Task: estimate the rev-vdW-DF2 result for the band of the antisymmetric W-F stretch of F bonded to Ru and W (one mode per cell) at the reacting site before the step WF4* → WF3* + F* (earlier: WF6 dissociates at its bond to F, then the fragment gives F to the face) on bare Ru(0001) surface (cell covering 1.0 square nanometres).
Answer: avg. bond length (stretching bonds) 1.953 Å

Task: estimate the PBEsol result for the band of the N-H stretch of weakly hydrogen-bonded NH bonded to Ru and Si (one mode per cell) at the reacting site after the step N-H* + RuCp2 → N-Ru(C5H5)* + CpH on β-Si3N4(0001) (NH2: 6.0 nm⁻², NH: 6.0 nm⁻²) (cell covering 1.5 square nanometres) (remark: the product may have lower forms).
Answer: avg. bond length (stretching bonds) 1.023 Å

Task: estimate the r2SCAN+rVV10 result for the band of the symmetric Si-Cl stretch of Cl bonded to Si (mixed with the Ge-Si stretch of Si bonded to three Cl and Ge; the higher in wavenumber of 2 such; one mode per cell) at the reacting site after the step SiHCl3(g) → SiCl3* + H* (at the two atoms of one dimer (bare Si and bare Ge)) on clean Si(001)-(2×1) surface (cell covering 2.4 square nanometres) (remark: the product may have lower forms).
Answer: avg. bond length (stretching bonds) 2.051 Å, longitudinal Cartesian force constant between the bonded atoms 14.2 eV/Å² and contribution of the assigned motion to the band 63 %

Task: estimate the rev-vdW-DF2 result for the band of the Si-O stretch of OH bonded to Si (mixed with the motion of the slab's own bonds; 4 modes per cell) at the reacting site before the step O-H* + SiH3(NiPr2) → O-SiH3* + HNiPr2 on amorphous SiO2 with 4.1 OH per nm² (1.5 nm² cell) (remark: one small patch, and a learned potential made the glass).
Answer: avg. bond length (stretching bonds) 1.631 Å

Task: estimate the rev-vdW-DF2 result for the band of the Hf-O stretch of OH bonded to two Hf (one mode per cell) at the reacting site after the step O-H* + HfCl4 → O-HfCl3* + HCl on amorphous HfO2 with 6.7 OH per nm² (1.2 nm² cell) (remark: one small patch, and a learned potential made the glass; the product may have lower forms).
Answer: avg. bond length (stretching bonds) 2.111 Å

Task: estimate the r2SCAN+rVV10 result for the band of the Ga-O stretch of O bonded to Ga and Si (the higher in wavenumber of 2 such; one mode per cell) at the reacting site after the step O-H* + O-Si(SiCl3)Cl2* → (O)2Si(SiCl3)Cl* + HCl (earlier: Si2Cl6 binds at O-H and loses Cl as HCl; SiCl3 = trichlorosilyl) on amorphous InGaZnO4 with 6.9 OH per nm² (1.2 nm² cell) (remark: one small patch, and a learned potential made the glass; the product may have lower forms).
Answer: avg. bond length (stretching bonds) 1.817 Å, longitudinal Cartesian force constant between the bonded atoms 15.2 eV/Å² and contribution of the assigned motion to the band 75 %

Task: estimate the rev-vdW-DF2 result for the band of the antisymmetric Si-H stretch of SiH3 bonded to Si (4 modes per cell) at the reacting site after the step Si2H6(g) → SiH3* + SiH3* (at the two atoms of one dimer (bare Si and bare Si)) on otherwise H-terminated Si0.75Ge0.25(001)-(2×1) (cell covering 2.4 square nanometres) (remark: the product may have lower forms).
Answer: avg. bond length (stretching bonds) 1.498 Å

Q: What does r2SCAN+rVV10 give for the band of the C-H stretch of CH bonded to two C and Pt (2 modes per cell) at the reacting site after the step Pt(MeCp)Me3 → C9H15Pt* + H* (Pt(MeCp)Me3 dissociates at a C-H bond of the ring's methyl) on bare Ir(111) surface (cell covering 1.0 square nanometres) (remark: the product may have lower forms)?
A: The avg. bond length (stretching bonds) is 1.082 Å and the longitudinal Cartesian force constant between the bonded atoms is 33.8 eV/Å².

Task: estimate the rev-vdW-DF2 result for the band of the antisymmetric C-H stretch of CH3 bonded to Si (6 modes per cell) at the reacting site after the step SiMe3(NMe2) → SiMe3* + NMe2* on Ge(100)-p(2×2) (clean, buckled dimers) (cell covering 1.3 square nanometres) (remark: the product may have lower forms).
Answer: avg. bond length (stretching bonds) 1.104 Å

Task: estimate the rev-vdW-DF2 result for the band of the C-H stretch of CH bonded to two C and Ru (the lower in wavenumber of 2 such; 3 modes per cell) at the reacting site after the step Ru(chd)(CO)3 → Ru(chd)(CO)2* + CO (chd = 1,3-cyclohexadiene) on hydroxylated alpha-Al2O3 (0001) carrying 15.3 × 10¹⁴ bridging OH/cm² (cell covering 1.4 square nanometres) (remark: the product may have lower forms).
Answer: avg. bond length (stretching bonds) 1.097 Å

Q: What does rev-vdW-DF2 give for the band of the O-H stretch of weakly hydrogen-bonded OH bonded to three Zn (one mode per cell) at the reacting site after the step O-H* + MoO2Cl2 → O-MoO2Cl* + HCl on hydroxylated wurtzite ZnO(0001) (5.6 bridging OH/nm²) (cell covering 1.1 square nanometres) (remark: the slab has an unscreened polarization field; the product may have lower forms)?
A: The avg. bond length (stretching bonds) is 0.973 Å.